Simulation summary

r2SCAN+U gives Ba₃CoRu₂O₉ (barium cobalt ruthenium oxide) in No. 164 (at 300 K) a phonon thermal conductivity in the a direction inside one 100 nm grain of 4.5 W m⁻¹ K⁻¹, a single-grain lattice thermal conductivity κl (b axis, 100 nm grain) of 4.5 W m⁻¹ K⁻¹ and a grain-interior phonon thermal conductivity parallel to c at 100 nm grain size of 4.1 W m⁻¹ K⁻¹.
r2SCAN+rVV10 gives Ga₂AgAsSe₂ in No. 119 (at 300 K) a phonon thermal conductivity in the a direction inside one 100 nm grain of 1.9 W m⁻¹ K⁻¹, a single-grain lattice thermal conductivity κl (b axis, 100 nm grain) of 1.9 W m⁻¹ K⁻¹ and a grain-interior phonon thermal conductivity parallel to c at 100 nm grain size of 0.52 W m⁻¹ K⁻¹.
r2SCAN gives Sr₃Ga₃N₅ (strontium gallium nitride) in No. 2 (at 300 K) a phonon thermal conductivity in the a direction inside one 100 nm grain of 2.3 W m⁻¹ K⁻¹, a single-grain lattice thermal conductivity κl (b axis, 100 nm grain) of 2.1 W m⁻¹ K⁻¹ and a grain-interior phonon thermal conductivity parallel to c at 100 nm grain size of 2.5 W m⁻¹ K⁻¹.
r2SCAN+U predicts that CrAlMgO₄ spinel in No. 74 (at 600 K) has a phonon thermal conductivity in the a direction inside one 100 nm grain of 11 W m⁻¹ K⁻¹, a single-grain lattice thermal conductivity κl (b axis, 100 nm grain) of 11 W m⁻¹ K⁻¹ and a grain-interior phonon thermal conductivity parallel to c at 100 nm grain size of 11 W m⁻¹ K⁻¹.
r2SCAN+rVV10 gives TaNiS₅ (tantalum nickel sulfide) in No. 63 (at 300 K) (remark: metallic, and in good metals electrons carry most of the heat; the lattice part leaves out scattering by electrons, so may be too high) a phonon thermal conductivity in the a direction inside one 100 nm grain of 15 W m⁻¹ K⁻¹, a single-grain lattice thermal conductivity κl (b axis, 100 nm grain) of 0.97 W m⁻¹ K⁻¹ and a grain-interior phonon thermal conductivity parallel to c at 100 nm grain size of 6.6 W m⁻¹ K⁻¹.
r2SCAN+rVV10 predicts that Ba2InTiS5 in Cmc21 (at 600 K) has a phonon thermal conductivity in the a direction inside one 100 nm grain of 1.0 W m⁻¹ K⁻¹, a single-grain lattice thermal conductivity κl (b axis, 100 nm grain) of 0.53 W m⁻¹ K⁻¹ and a grain-interior phonon thermal conductivity parallel to c at 100 nm grain size of 0.61 W m⁻¹ K⁻¹.
r2SCAN predicts that CaGa2S4 in Fddd (at 300 K) has a phonon thermal conductivity in the a direction inside one 100 nm grain of 2.0 W m⁻¹ K⁻¹, a single-grain lattice thermal conductivity κl (b axis, 100 nm grain) of 1.6 W m⁻¹ K⁻¹ and a grain-interior phonon thermal conductivity parallel to c at 100 nm grain size of 1.0 W m⁻¹ K⁻¹.
r2SCAN predicts that kyawthuite (bismuth antimonate) in No. 15 (at 600 K) has a phonon thermal conductivity in the a direction inside one 100 nm grain of 3.1 W m⁻¹ K⁻¹, a single-grain lattice thermal conductivity κl (b axis, 100 nm grain) of 2.5 W m⁻¹ K⁻¹ and a grain-interior phonon thermal conductivity parallel to c at 100 nm grain size of 3.5 W m⁻¹ K⁻¹.